With r2SCAN, we obtain for hexagonal La3Y2Ge3 (P6_3/mcm) a states at the Fermi level per eV per atom of its element (La 5d) of 0.77, a states at the Fermi level per eV per atom of its element (La 4f) of 0.056, a states at the Fermi level per eV per atom of its element (Y 4d) of 0.81, a states at the Fermi level per eV per atom of its element (Ge 4s) of 0.008 and a states at the Fermi level per eV per atom of its element (Ge 4p) of 0.11.

Calculations on orthorhombic Sr3Ga2Si3 (Cmcm) with r2SCAN yield a states at the Fermi level per eV per atom of its element (Sr 4d) of 0.47, a states at the Fermi level per eV per atom of its element (Ga 4s) of 0.049, a states at the Fermi level per eV per atom of its element (Ga 4p) of 0.33 and a states at the Fermi level per eV per atom of its element (Si 3p) of 0.36.

With r2SCAN, we obtain for orthorhombic La4Au3In (Pmm2) a states at the Fermi level per eV per atom of its element (La 5d) of 0.98, a states at the Fermi level per eV per atom of its element (La 4f) of 0.12, a states at the Fermi level per eV per atom of its element (Au 5d) of 0.057, a states at the Fermi level per eV per atom of its element (In 5s) of 0.034 and a states at the Fermi level per eV per atom of its element (In 5p) of 0.73.

With r2SCAN, we obtain for orthorhombic CaAgZn2 (Cmcm) a states at the Fermi level per eV per atom of its element (Ca 3d) of 0.69, a states at the Fermi level per eV per atom of its element (Ag 4d) of 0.036 and a states at the Fermi level per eV per atom of its element (Zn 3d) of 0.007.

Calculations on rhombohedral W2Cr3Si (R-3m) with r2SCAN yield a states at the Fermi level per eV per atom of its element (W 5d) of 0.76, a states at the Fermi level per eV per atom of its element (Cr 3d) of 0.98 and a states at the Fermi level per eV per atom of its element (Si 3p) of 0.12.

With r2SCAN, we obtain for Mg17PdGa11 (Cm) a states at the Fermi level per eV per atom of its element (Pd 4d) of 0.20, a states at the Fermi level per eV per atom of its element (Ga 4s) of 0.11 and a states at the Fermi level per eV per atom of its element (Ga 4p) of 0.35.

Calculations on monoclinic Mo2AsP3 (Cm) with r2SCAN yield a states at the Fermi level per eV per atom of its element (Mo 4d) of 0.36, a states at the Fermi level per eV per atom of its element (As 4s) of 0.006, a states at the Fermi level per eV per atom of its element (As 4p) of 0.059 and a states at the Fermi level per eV per atom of its element (P 3p) of 0.049.

Calculations on YPd2Zn (P63/mmc) with r2SCAN yield a states at the Fermi level per eV per atom of its element (Y 4d) of 0.75, a states at the Fermi level per eV per atom of its element (Pd 4d) of 0.11 and a states at the Fermi level per eV per atom of its element (Zn 3d) of 0.009.

Calculations on BaPd4BiAs2 (P4/mmm) with r2SCAN yield a states at the Fermi level per eV per atom of its element (Ba 5d) of 0.33, a states at the Fermi level per eV per atom of its element (Pd 4d) of 0.42, a states at the Fermi level per eV per atom of its element (Bi 6s) of 0.046, a states at the Fermi level per eV per atom of its element (Bi 6p) of 0.52, a states at the Fermi level per eV per atom of its element (As 4s) of 0.023 and a states at the Fermi level per eV per atom of its element (As 4p) of 0.67.

With r2SCAN, we obtain for YMgNiPd (F-43m) a states at the Fermi level per eV per atom of its element (Y 4d) of 0.89, a states at the Fermi level per eV per atom of its element (Ni 3d) of 0.59 and a states at the Fermi level per eV per atom of its element (Pd 4d) of 0.16.

With r2SCAN, we obtain for monoclinic Ni2Sn5 (C2/c) a states at the Fermi level per eV per atom of its element (Ni 3d) of 0.40, a states at the Fermi level per eV per atom of its element (Sn 5s) of 0.084 and a states at the Fermi level per eV per atom of its element (Sn 5p) of 0.28.

Calculations on tetragonal NbNi15Sb4 (P4/mmm) with r2SCAN yield a states at the Fermi level per eV per atom of its element (Nb 4d) of 0.55, a states at the Fermi level per eV per atom of its element (Ni 3d) of 0.72, a states at the Fermi level per eV per atom of its element (Sb 5s) of 0.024 and a states at the Fermi level per eV per atom of its element (Sb 5p) of 0.51.

With r2SCAN, we obtain for monoclinic LiEu2IrO6 (P2_1/c) a states at the Fermi level per eV per atom of its element (Eu 5d) of 0.053, a states at the Fermi level per eV per atom of its element (Eu 4f) of 2.52, a states at the Fermi level per eV per atom of its element (Ir 5d) of 0.74 and a states at the Fermi level per eV per atom of its element (O 2p) of 0.14.

With r2SCAN, we obtain for tetragonal LaIr2Ga2 (P4/nmm) a states at the Fermi level per eV per atom of its element (La 5d) of 0.44, a states at the Fermi level per eV per atom of its element (La 4f) of 0.065, a states at the Fermi level per eV per atom of its element (Ir 5d) of 0.34, a states at the Fermi level per eV per atom of its element (Ga 4s) of 0.056 and a states at the Fermi level per eV per atom of its element (Ga 4p) of 0.30.

With r2SCAN, we obtain for tetragonal Nb2RhPd (P4/mmm) a states at the Fermi level per eV per atom of its element (Nb 4d) of 1.12, a states at the Fermi level per eV per atom of its element (Rh 4d) of 0.49 and a states at the Fermi level per eV per atom of its element (Pd 4d) of 0.26.

With r2SCAN, we obtain for cubic Nb4Co2N (Fd-3m) a states at the Fermi level per eV per atom of its element (Nb 4d) of 0.47, a states at the Fermi level per eV per atom of its element (Co 3d) of 0.89 and a states at the Fermi level per eV per atom of its element (N 2p) of 0.043.

Calculations on monoclinic La6Bi2AsTe3 (C2/m) with r2SCAN+rVV10 yield a states at the Fermi level per eV per atom of its element (La 5d) of 0.63, a states at the Fermi level per eV per atom of its element (La 4f) of 0.11, a states at the Fermi level per eV per atom of its element (Bi 6s) of 0.002, a states at the Fermi level per eV per atom of its element (Bi 6p) of 0.086, a states at the Fermi level per eV per atom of its element (As 4s) of 0.001 and a states at the Fermi level per eV per atom of its element (As 4p) of 0.042.

Calculations on orthorhombic Ba4PtZn3 (Pmm2) with r2SCAN yield a states at the Fermi level per eV per atom of its element (Ba 5d) of 1.13, a states at the Fermi level per eV per atom of its element (Pt 5d) of 0.15 and a states at the Fermi level per eV per atom of its element (Zn 3d) of 0.006.

With r2SCAN, we obtain for tetragonal Co5Zn2GeB2 (P4/mbm) a states at the Fermi level per eV per atom of its element (Co 3d) of 0.33, a states at the Fermi level per eV per atom of its element (Zn 3d) of 0.008, a states at the Fermi level per eV per atom of its element (Ge 4s) of 0.002, a states at the Fermi level per eV per atom of its element (Ge 4p) of 0.084 and a states at the Fermi level per eV per atom of its element (B 2p) of 0.061.

Calculations on CaAg2Zn10 (Fmmm) with r2SCAN yield a states at the Fermi level per eV per atom of its element (Ca 3d) of 0.95, a states at the Fermi level per eV per atom of its element (Ag 4d) of 0.048 and a states at the Fermi level per eV per atom of its element (Zn 3d) of 0.007.

Calculations on tetragonal TaPt3Al2 (P4/mmm) with r2SCAN yield a states at the Fermi level per eV per atom of its element (Ta 5d) of 0.94, a states at the Fermi level per eV per atom of its element (Pt 5d) of 0.49 and a states at the Fermi level per eV per atom of its element (Al 3p) of 0.25.

With r2SCAN, we obtain for Zr2Ru6C (Fm-3m) a states at the Fermi level per eV per atom of its element (Zr 4d) of 0.36, a states at the Fermi level per eV per atom of its element (Ru 4d) of 0.77 and a states at the Fermi level per eV per atom of its element (C 2p) of 0.13.

Calculations on pyrite copper ditelluride with r2SCAN yield a states at the Fermi level per eV per atom of its element (Cu 3d) of 0.38, a states at the Fermi level per eV per atom of its element (Te 5s) of 0.012 and a states at the Fermi level per eV per atom of its element (Te 5p) of 0.66.

With r2SCAN, we obtain for Co4SbAs3 (Pm) a states at the Fermi level per eV per atom of its element (Co 3d) of 0.68, a states at the Fermi level per eV per atom of its element (Sb 5s) of 0.032, a states at the Fermi level per eV per atom of its element (Sb 5p) of 0.23, a states at the Fermi level per eV per atom of its element (As 4s) of 0.026 and a states at the Fermi level per eV per atom of its element (As 4p) of 0.23.